Computed values

BaRhPdSb₂ (P4/nmm, tetragonal), (100) face, thickness t = 7.0 Å by HSE06 → work function Φ 3.64 eV
Sc₆Pd₅In (C2/m, monoclinic) by HSE06 → near-Fermi-level density of states (DOS, window half-width ≈ 0.4 eV) 0.514 states/eV per atom
RbLiO (Pnma) by PBEsol → enthalpy of formation -1.42 eV atom⁻¹
Ge₆SnSe₈, neutral Se monovacancy (VSe) (next to 2 Ge and 1 Sn) in a sheet, calculated in a cell of 30 atoms by r2SCAN → electron affinity χ 4.45 eV
Cd₂ZnTe₃ (Cc, monoclinic), (010) face, thickness t = 13.5 Å by r2SCAN → surface energy per unit area 0.28 J m-2
Y₆RuI₁₀ (P-1, triclinic), neutral Ar interstitial (Arᵢ), 34-atom cell, chemical potentials of the pure elements by PET-OMat-S (machine-learned potential) → defect formation enthalpy ΔH_f 0.98 eV
Sr₃GeO (Imma, orthorhombic), Bi substitutional on Ge (BiGe), 1 out of 8 by SevenNet-l3i5 (machine-learned potential) → substitution energy E_sub -0.86 eV
delta-Al₃Ni₂, As substitutional on Ni (AsNi), 1 out of 18 by N12 → near-Fermi-level density of states (DOS, window half-width ≈ 0.4 eV) 0.256 states/eV per atom